First-principles data

Compound, Symmetry, Method, Remark, Formation energy [eV/atom], experiment
chalcopyrite LiInS2, I-42d, DFT-LDA, doubtful: it includes the strain energy of another functional's geometry, -1.02, -
NiTiZr₂, "P4/mmm, No. 123", DFT-LDA, -, -0.19, -
ZnY₃Mg₃Si₂, "P-62m, No. 189", rSCAN, doubtful: it includes the strain energy of another functional's geometry, -0.59, -
Ga₅InSe₆, "Cm, No. 8", PET-OMat-S+D3(BJ) (machine-learned potential), -, -0.53, -
AlSc₂Y₂N₅, "Immm, No. 71", hybrid DFT (HSE06), -, -1.63, -
Cs₂SeI₄, "I4/mmm, No. 139", hybrid DFT (HSE06), -, -1.05, -
MgAgInGa, Cm, hybrid DFT (HSE06), doubtful: it includes the strain energy of another functional's geometry, -0.08, -
CuBeGe₂As₄, "I-42m, No. 121", DFT (PBEsol), -, -0.04, -
BeO, "P4₂/mnm, No. 136", MACE-MPA-0 (machine-learned potential), -, -2.89, "BeO (hexagonal, P63mc): formation enthalpy -610.9 kJ/mol (293 K)"
BaAuAlGe2, I4mm, OFR2, -, -0.52, -
VFe4AlSi2, R-3m, DFT (r2SCAN), -, -0.36, -
Hg₃MgSe₂Te₂, "Cmm2, No. 35", PET-OMAD-S (machine-learned potential), -, -0.36, -
Cu₂Ir₃CoBa₂, "Pm, No. 6", SevenNet-l3i5 (machine-learned potential), -, -0.05, -
AuAgCuNa₃C₆, "Cm, No. 8", PBEsol+SOC, doubtful: it includes the strain energy of another functional's geometry, 0.41, -
Ca3AsBr3, Pm-3m, optB88-vdW, -, -2.23, -
PbGe3Si8, P3m1, hybrid DFT (HSE06), doubtful: it includes the strain energy of another functional's geometry, 0.13, -